Computed values

With r²SCAN, we obtain for the (0001) face of ZrNiGa (space group #189) (terminated by Ni₂Ga₃ over Zr₃Ni) a work function of 4.46 eV.
Calculations on the (111) face of MgHfRhIr (space group #216) (terminated by Mg over Ir) with r²SCAN yield a work function of 3.72 eV.
With r²SCAN, we obtain for the (100) face of paramontroseite VO₂ (space group #62) (terminated by O over V) a work function of 5.96 eV. When VO2 (P21/c) is measured, the work function is 4.81 eV.
Calculations on the (100) surface of V6GeSb (space group Pm-3) (ending in half a plane of V over V2Ge) with r²SCAN yield a work function of 3.96 eV.
With r²SCAN, we obtain for the (001) surface of SrAuSi3 (space group I4mm) (ending in half a plane of Sr over Au) a work function of 1.97 eV.
Calculations on the (112) face of LaPdIn₄ (space group #63) (terminated by In over Pd) with r²SCAN yield a work function of 3.98 eV.
Calculations on the (001) surface of Ni3Ge2 (space group Pmma) (ending in NiGe over 2 Ni) with r²SCAN yield a work function of 4.82 eV.
Calculations on the (110) face of Ge₇Si₂₅ (space group #1) (terminated by Ge₄Si₄ over Ge₂Si₆) with r²SCAN yield a work function of 5.10 eV.
Calculations on the (0001) surface of BaNi2Ga (space group R-3m) (ending in half a plane of Ba over Ni) with r²SCAN yield a work function of 1.75 eV.
Calculations on the (001) face of MgCo₆AsP₃ (space group #38) (terminated by 2 Co over P) with r²SCAN yield a work function of 4.64 eV.
Calculations on the (001) surface of Sc5Ge2Te2 (space group Cmce) (ending in half a plane of ScTe2 over Ge) with r²SCAN yield a work function of 3.56 eV.
Calculations on the (001) face of SrPdIn₂ (space group #63) (terminated by In over SrPd) with r²SCAN yield a work function of 4.01 eV.
With r²SCAN, we obtain for the (0001) surface of NiAs-type CrSe (space group P63/mmc) (ending in half a plane of Se over Cr) a work function of 5.01 eV.
Calculations on the (100) face of WMo₅Al₂ (space group #115) (terminated by Mo over WMoAl) with r²SCAN yield a work function of 4.15 eV.
Calculations on the (100) face of Y₂FeGa₈ (space group #123) (terminated by Y₂FeGa₃ over 5 Ga) with r²SCAN yield a work function of 3.53 eV.
With r²SCAN, we obtain for the (101) face of La₃Pd₅Si (space group #74) (terminated by a half layer of Pd over La) a work function of 2.69 eV.
Calculations on the (110) surface of Zr8O3N (space group C2/m) (ending in half a plane of O over 2 Zr) with r²SCAN yield a work function of 3.99 eV.
With r²SCAN, we obtain for the (110) face of L21 MgNi₂Sn (terminated by MgNi₂Sn over MgNi₂Sn) a work function of 4.21 eV.
Calculations on the (0001) face of SmAuSn (space group #186) (terminated by a half layer of Sm over Au) with r²SCAN yield a work function of 2.13 eV.
Calculations on the (110) face of La₃Si₂ (space group #127) (terminated by a half layer of La over La) with r²SCAN yield a work function of 2.60 eV.
Calculations on the (010) face of Y₅Si₄ (space group #14) (terminated by a half layer of Y over 2 Si, Si, Si, Y, 3 Y, 3 Y, Y, Si, Si, 2 Si and 2 Y) with r²SCAN yield a work function of 3.65 eV.
With r²SCAN, we obtain for the (110) face of tetragonal spinel CuCr₂O₄ (terminated by Cu over 2 O) a work function of 4.59 eV.
With r²SCAN, we obtain for the (101) face of Ba₂PdO₂F₂ (space group #139) (terminated by a half layer of PdO over F) a work function of 4.26 eV.
Calculations on the (310) face of RbMg₄Mn₆O₁₅ (space group #229) (terminated by MnO₂ (out of Mn₂O₂) over Mn₂O₂ (out of Mg₂Mn₂O₂) and Mn₂O₂) with r²SCAN yield a work function of 4.79 eV.
Calculations on the (101) surface of ZrTa2N (space group P4/nmm) (ending in Zr over Ta) with r²SCAN yield a work function of 3.76 eV.
With r²SCAN, we obtain for the (311) face of MgAgAs-type ErAuSn (terminated by a half layer of Au over Sn) a work function of 4.11 eV.
Calculations on the (101̄0) face of Ba(BF₄)₃ (space group #176) (terminated by a half layer of F over a half layer of F and B) with r²SCAN (remark: The work function lies outside the usual range, so it may be wrong) yield a work function of 10.03 eV.
Calculations on the (100) surface of CaRuO3 (space group Pnma) (ending in 2 O over Ca) with r²SCAN yield a work function of 4.51 eV.
Calculations on the (100) face of Sc₄Mg₃Ga (space group #123) (terminated by 4 Sc over Mg₃Ga) with r²SCAN yield a work function of 3.15 eV.
With r²SCAN, we obtain for the (101) face of CaMgPb (space group #62) (terminated by Pb over Ca) a work function of 3.07 eV.
Calculations on the (101̄1) face of BaHgSn (space group #194) (terminated by a half layer of Ba over Hg) with r²SCAN yield a work function of 2.58 eV.
Calculations on the (111) face of full-Heusler Pd₂MnSn (terminated by Pd over Sn) with r²SCAN yield a work function of 4.33 eV.